DFT results

Compound & Symmetry & Case & Method & Remark & Result \\
\hline
(101) surface of α-cristobalite SiO₂ with 4.9 Q³ silanols per nm² & - & reaction O-SiH2(NHtBu)* + NH3 → O-SiH(NH2)(NHtBu)* + H2 (co-reactant's ligand exchange; following O-H* + SiH2(NHtBu)2 → O-SiH2(NHtBu)* + tBuNH2; the grafted Si is bonded to one O of the surface), cell area 1.63 nm² & transition-state theory on HSE06-D3(BJ)//r²SCAN+rVV10 & r2SCAN+rVV10 missed its lab check on barriers; a higher saddle may lie on the way & log10 of the rate of crossing the barrier in s⁻¹ (from the gas at 1 Torr, per free site, 100 °C) -11.3; log10 of the rate of crossing the barrier in s⁻¹ (from the gas at 1 Torr, per free site, 200 °C) -8.8; log10 of the rate of crossing the barrier in s⁻¹ (from the gas at 1 Torr, per free site, 300 °C) -7.1; log10 of the rate of crossing the barrier in s⁻¹ (from the gas at 1 Torr, per free site, 400 °C) -5.9; log10 of the rate constant of crossing the barrier in s⁻¹ (from the adsorbed state, 100 °C) -9.4; log10 of the rate constant of crossing the barrier in s⁻¹ (from the adsorbed state, 200 °C) -5.1 \\
ZB InP & - & substitutional Ir on the In site, most stable geometry for each charge state & hybrid DFT (HSE06) & the spin is unsure & relaxation volume (charge 0) -16.4 Å³; slope of the formation energy with tensile biaxial strain in the (001) plane (charge 0, minimum over orientations) -3 meV/%; slope of the formation energy with tensile biaxial strain in the (001) plane (charge 0, maximum over orientations) 100 meV/%; slope of the formation energy with tensile strain under uniaxial stress along [110] (charge 0, minimum over orientations) -1 meV/%; slope of the formation energy with tensile strain under uniaxial stress along [110] (charge 0, maximum over orientations) 50 meV/% \\
complex of H with a Ge dangling bond (three Ge neighbors) in the vicinity of the Ge(001)/GeO₂ interface & - & z = 0.8 Å into Ge, with z = 0 at interface 1 & HISS & one site in one model; shallow levels aren't counted; a lower structure may be missing & stable charge across the gap of Ge 0.00 e \\
HfO₂ & Pca2₁, no. 29 & F-N pair (F_O–N_O), charge -1, spin 1/2, on the O site with 3 Hf at a mean 2.10 Å and the O site with 4 Hf at a mean 2.18 Å, about C1 symmetry, nucleus: F with 3 Hf at 2.15 to 2.31 Å, part of the defect, 2.15 Å from the atom with the most spin & hybrid DFT (HSE06) & this charge is never the stable one; the electron may be partly the host's own; in a test radical the isotropic part was over 25% off the all-electron value & isotropic ¹⁹F hyperfine coupling a -3.31 MHz; axial ¹⁹F hyperfine coupling b (A∥ = a + 2b) 4.75 MHz \\
Ni(PF₃)₄(ads) on the mixed Ni–Si termination of NiSi(010) (unit cell edges b < a < c) & - & - & optB88-vdW//rev-vdW-DF2 & the same calculation in rev-vdW-DF2 missed its lab check on binding energies; the surface itself rearranges & harmonic free energy of adsorption at 10 Pa (200 °C) 0.74 eV; harmonic free energy of adsorption at 10 Pa (300 °C) 1.00 eV; harmonic free energy of adsorption at 10 Pa (400 °C) 1.26 eV \\
Ir & Fm-3m & randomly placed In atoms on Ir sites, 2.9 per 100 lattice sites, atoms at rest, averaged over directions & PBEsol + Kubo-Greenwood & - & residual resistivity 12.1 μΩ cm; residual resistivity per defect concentration 4.2 μΩ cm per % of sites \\
aqueous cleavage of the Si-O bond of SiF-O at a bridgehead of the cage Si(OSiH2O)3SiH (a cluster model of SiO2) by F⁻ & - & plus 3 explicit H2O, etchant conc. 1 M, proceeding associatively on a path other than the lowest found & ωB97M-V/SMD//B3LYP-D4 & this method missed its lab check & Gibbs energy barrier at 25 °C (largest rise from the reactants or any minimum reached first) 54.0 kJ/mol \\
dissociation of adsorbed WOCl₄ into adsorbed WOCl₃ and Cl on I-covered, Si-terminated tetragonal WSi₂(112) (5.6 I nm⁻²) & - & supercell area of 1.24 nm² & rev-vdW-DF2 & this method missed its lab check on clean surfaces' barriers; the surface itself rearranges; the layer rearranges into a higher form than its reference, and a lower one may exist; the layer has a lower arrangement that the search missed; the barrier may be too high, as the path starts above the reactants' lowest state; the saddle has no imaginary mode on a rigid slab; may include a further rebuilding of the surface & activation barrier from the adsorbed reactant 0.82 eV \\
reaction SiH3N(CH3)2* → N(CH3)2* + SiH3* on Ni-terminated δ-Ni2Si(100) (axes b < a < c) precovered with 22.9 Ni per nm² & - & supercell area of 1.05 nm² & rev-vdW-DF2 & this method missed its lab check on clean surfaces' barriers & energy of the transition state relative to the gas-phase reactant -0.87 eV; energy of the transition state less that on the clean surface, both relative to the gas 0.50 eV \\
F-43m SiGe host with zinc incorporated at 3.12% of the germanium lattice positions (7.3×10²⁰ cm⁻³) & - & ordered alloy, periodic dopants in charge state q = 0, undoped lattice parameters from r2SCAN, w/o SOC & TASK on r²SCAN geometries & not checked against measurements; the Fermi level is uncertain & Fermi level below the valence band edge 0.430 eV; Fermi level below the conduction band edge 1.351 eV \\
ScAl & Pm-3m, no. 221 & Mo diffusion by exchange with a vacancy, initial configuration Mo on Sc site plus V(Sc), ground-state pair has Mo shifted to the Al site & DFT (r2SCAN) & not checked against measurements; the whole cell distorts, so it may depend on the cell's size; activation energies built on it missed their lab check & migration barrier (in all three dimensions) 2.03 eV; top of the highest hop in which the guest moves (above the lowest guest-vacancy pair) 2.03 eV \\
F⁻ production by DEA to gas-phase WF₅(NiPr₂) with WF₄(NiPr₂) as the neutral fragment & - & - & r²SCAN-D4//ωB97X-D3(BJ) & not checked against measurements & thermochemical threshold energy at 0 K 1.50 eV \\
TiN(111)/o-Hf₀.₅Zr₀.₅O₂/TiN(111) capacitor with 5.6 excess O atoms/nm² & - & added Si atom (bonded to 4 O at 1.62 to 1.66 Å; 3.2 Å into the orthorhombic Hf0.5Zr0.5O2 from the electrode's outer plane that the polarization points away from) at Si on Zr's site (3.2 Å into the orthorhombic Hf0.5Zr0.5O2 from the electrode's outer plane that the polarization points away from) in a stack & r²SCAN ΔSCF & atoms' shifts narrowly missed their lab check; one small model of the interface; the oxide has a head-to-head domain wall; the oxide's binding energies are probably too high & core-level Si 2p binding energy (from the Fermi level, calibrated to one measured line) 103.39 eV \\
cubic GaP & - & vacancy-H pair (v_P–Hᵢ), charge 0, atom: Ga with 1 H at 1.90 Å and 3 P at 2.32 to 2.41 Å, 1.9 Å from the defect & HSE06 ΔSCF on r²SCAN geometries & such values missed their lab check, which had only other elements; one k-point can split like atoms by about 0.3 eV & core-level Ga 2p binding-energy shift (relative to the perfect crystal) 0.44 eV \\
dissociation of adsorbed Al(CH₂CHCH₂)I into Al(CH₂CHCH₂)* and I* on Al-terminated NiAl(100) & - & - & harmonic transition-state theory on optB88-vdW//rev-vdW-DF2 & the same calculation in rev-vdW-DF2 missed its lab check on barriers & log10 of the forward rate constant in s⁻¹ (200 °C) 11.6; log10 of the forward rate constant in s⁻¹ (300 °C) 11.7; log10 of the forward rate constant in s⁻¹ (400 °C) 11.8; log10 of the backward rate constant in s⁻¹ (300 °C, per site at unit coverages) 9.6 \\
Sb interstitial in a-La₂O₃ & - & charge +2, Fermi level at the gap centre, ⟨lowest-energy site⟩ averaged over the simulation cells & PBEsol on r²SCAN geometries & not checked against measurements; a learned potential made the glass; the glass settled further in some cells; this method may prefer other sites & solution energy (against bulk Sb) 0.09 eV; solution energy (against a free Sb atom) -3.00 eV \\
additional Sc atom in organosilicate glass (SiCOH) containing one CH3 group for every three Si & - & defect charge +1, ensemble average over cells & DFT (r2SCAN) & not checked against measurements; the glass is a bond-switching model; a saddle is unconfirmed; an electronic state is unsure & barrier to migrate 10 Å from its lowest site 2.79 eV \\
sublimation 1/2 La2(OtBu)2(C5H5)4(s) → LaC14H19O(g) & - & hypothetical molecular crystal isostructural with its erbium counterpart, space group P21/c, 2 formula units per primitive cell & rev-vdW-DF2 & this method missed its lab check on differences between like compounds & change in zero-point energy on sublimation -5.3 kJ/mol \\
Ge at the Ru/TiN coincidence phase boundary, (0001) plane of Ru against the N-terminated (111) plane of TiN & - & one solute per 1.01 nm² of interface, lattice-matched at 16:13 surface cells with a 13.9° twist, mismatch strain of 0.3% and 0.3% taken up by TiN & RPBE & not checked against measurements; an idealized interface, with no sites tried inside the TiN & segregation energy from a substitutional site in bulk Ru (negative if bound) (most stable site) -0.32 eV \\
the 180° domain wall on (100) in polar orthorhombic (Pca21) Hf0.5Zr0.5O2 & - & with the tetragonal pattern kept and the polar layers shifted by half a cell, cations ordered in planes that alternate along c, at -1% biaxial strain across the polar axis & HSE06 on r²SCAN+rVV10 geometries & not checked against measurements & barrier for the whole wall to move one step (with oxygen staying in its cation tetrahedron) 4.3 mJ/m² \\
CH₃ on Al-terminated RuAl(100) with 11.2 preadsorbed CO per nm² & - & supercell area of 1.07 nm² & rev-vdW-DF2 & the layer rearranges into a higher form than its reference, and a lower one may exist & net Bader charge on the adsorbate -0.71 e; work function change on adsorption 0.06 eV; highest harmonic wavenumber of the adsorbate 3064 cm-1 \\
uncovered β-Ga₂O₃ (010) surface & - & ordered monolayer of the phosphonic acid C4H11O3P (R-PO(OH)2 → RPO3H* + H*, R = butyl, H* on a surface anion), molecules packed at 1.46 per nm², 1 to a cell & rev-vdW-DF2 & not checked against measurements; the uncoated surface has a lower, rebuilt form; protons moved, so the layer isn't quite the equation's product & reaction energy per molecule (from the uncoated surface and the gas, negative if favourable) -4.51 eV; reaction energy per area (from the uncoated surface and the gas, negative if favourable) -6.6 eV/nm² \\
the gas-phase dissociation ScCl3(thf)⁻ → ScCl2(thf) + Cl⁻ & - & thf: tetrahydrofuran & ωB97M-V//ωB97X-D3(BJ) & not checked against measurements & dissociation energy at 0 K 2.21 eV \\
decomposition of surface-bound CH₃CH₂OH to surface-bound CH₃CH₂O and H on Rh(111) with 3.0 coadsorbed PF₃ per nm² & - & supercell area of 1.01 nm² & harmonic transition-state theory on rev-vdW-DF2 & this method missed its lab check on clean surfaces' barriers; any barrier to entering the layer is left out & log10 of the reaction probability per collision from the gas (300 °C, if the layer doesn't block it) -2.1 \\